DFT results

rev-vdW-DF2 run on Hf3Se2 (I4/mmm) finished: E_form = -0.95 eV atom⁻¹
r2SCAN+rVV10 run on rubidium tetrathiophosphate (Pnma) finished: density = 2.97 g cm⁻³, signed distance to the hull of all other phases (positive above) = -83 meV per atom, E_coh = 3.50 eV atom⁻¹
r2SCAN+U+rVV10 run on Ca2Fe7O11 (C2/m) finished: density = 5.09 g cm⁻³, signed distance to the hull of all other phases (positive above) = 11 meV per atom
r²SCAN run on Rb2Se4SnZn (I-4) finished: density = 4.32 g cm⁻³, signed distance to the hull of all other phases (positive above) = 19 meV per atom, E_coh = 3.04 eV atom⁻¹